{"formula": "CsPrPdO3", "sg": "C2/m, no. 12", "xc": "HSE06", "remark": "4f levels left out", "computed minimum direct band gap [eV]": 2.54, "computed energy gap including spin-orbit interaction [eV]": 2.23}
{"formula": "NaBiSe2", "sg": "Fd-3m, no. 227", "xc": "HSE06", "computed minimum direct band gap [eV]": 2.18}
{"formula": "Ca5Mn2N6", "sg": "Pm, no. 6", "xc": "HSE06", "computed minimum direct band gap [eV]": 1.81}
{"formula": "CaSiP2", "sg": "Fdd2, no. 43", "xc": "r2SCANh", "computed minimum direct band gap [eV]": 2.15, "D_calc [g/cm3]": 2.48, "energy above the convex hull of competing phases [meV per atom]": 17}
{"formula": "LiAg3Te2", "sg": "P21/c", "xc": "r2SCAN", "computed minimum direct band gap [eV]": 0.38}
{"formula": "ZnTaNbO6", "sg": "P21212, no. 18", "xc": "HSE06", "computed minimum direct band gap [eV]": 5.12}
{"formula": "RbKTl2Te4", "sg": "I422, no. 97", "xc": "HSE06", "computed minimum direct band gap [eV]": 1.08, "computed energy gap including spin-orbit interaction [eV]": 0.49}
{"formula": "Ca4(CN2)N2", "sg": "P-1", "xc": "HSE06", "computed minimum direct band gap [eV]": 2.85, "D_calc [g/cm3]": 2.64}
{"formula": "AgTa2F12", "sg": "P-1, no. 2", "xc": "HSE06", "computed minimum direct band gap [eV]": 3.24}
{"formula": "In8Al8Se7S9", "sg": "P-1", "xc": "HSE06", "computed minimum direct band gap [eV]": 2.22, "computed energy gap including spin-orbit interaction [eV]": 2.15}
{"formula": "TlIn3Se4", "sg": "I422, no. 97", "xc": "HSE06", "computed minimum direct band gap [eV]": 0.62, "computed energy gap including spin-orbit interaction [eV]": 0.50}
{"formula": "MgFeGe2O6", "sg": "R3, no. 146", "xc": "HSE06", "computed minimum direct band gap [eV]": 2.99, "D_calc [g/cm3]": 5.40, "energy above the convex hull of competing phases [meV per atom]": 21}
{"formula": "TlMgF3", "sg": "Fd-3m", "xc": "HSE06", "computed minimum direct band gap [eV]": 1.86}
{"formula": "Rb3GdMgHfO6", "sg": "P-6c2, no. 188", "xc": "r2SCANh", "computed minimum direct band gap [eV]": 5.02, "computed energy gap including spin-orbit interaction [eV]": 4.99, "D_calc [g/cm3]": 6.36, "energy above the convex hull of competing phases [meV per atom]": 77}
{"formula": "NaZn3GaSe5", "sg": "P213, no. 198", "xc": "HSE06", "computed minimum direct band gap [eV]": 2.34}
{"formula": "2H-SiC", "xc": "HSE06", "computed minimum direct band gap [eV]": 5.06, "measured": "SiC (cubic, F-43m): smallest direct gap 6.0 eV (300 K)"}